Crystal  Case  Functional  Remark  Lower bound on the orders of magnitude by which uptake is faster on Mo(110) than on HfO2 at 550 °C  log10(uptake rate on Mo(110) / uptake rate on HfO2) at 550 °C, upper limit
pristine Mo(110) compared to a-HfO2 with a surface OH density of 6.7 per nm²  initial uptake of MoOCl4 with no inhibitor, p_precursor = 10 Pa  transition-state theory on rev-vdW-DF2//r2SCAN+rVV10 (no better than guessing on published processes)  this method missed its lab check on sticking probabilities; first steps on ideal surfaces, not a film's selectivity; one patch of a glass that a learned potential made; the limits are for a further step that takes 1 s or no time; this approach missed its lab check on selectivity; uptake on HfO2 may be too low; uptake on Mo(110) may be too high  3.5  5.3